DFT results

compound; case; functional; remark; change in specific resistance relative to the clean grain boundary [fΩ m²]; RA [fΩ m²]; electron reflection coefficient R (mean), (3 -4 0) side incidence [%]; electron reflection coefficient R (mean), (2 -11 10) side incidence [%]; ballistic Landauer conductance per unit area [×10¹⁵ S/m²]
asymmetric Σ75 boundary between bcc Mo grains with (3 -4 0) and (2 -11 10) boundary planes, misorientation 52.2°, with an interstitial O atom; rank 119 among 142 sites, lowest MLIP energy first, solute density 0.67 nm⁻²; LAK + Landauer transport; the same calculation in r2SCAN missed its lab check on pure metals' clean boundaries; 0.030; 1.03; 54.3; 53.5; 0.5238